DFT results

3C-SiC (No. 216), C–vacancy defect pair (CSi–VSi), 3C polytype, charge -1, spin 3/2, about Cs symmetry, nucleus: Si with 4 C at 1.87 to 1.91 Å, 1.89 Å from the atom with the most spin, mean of 2 alike by PBEsol on HSE06 geometries (remark: the isotropic part lacks core polarization) => isotropic HFCC of ²⁹Si 8.70 MHz, silicon-29 dipolar hyperfine coupling constant (A∥ − A_iso)/2 0.13 MHz